{"compound": "ordered Ti0.5Hf0.5Ga3", "space_group": "P4/mmm, No. 123", "method": "r2SCAN meta-GGA", "E_form [eV/atom]": -0.34}
{"compound": "RbScTe2", "space_group": "R-3m, No. 166", "method": "DFT (PBEsol)", "remark": "without LO-TO splitting", "highest-frequency Γ mode without LO–TO splitting [cm-1]": 236}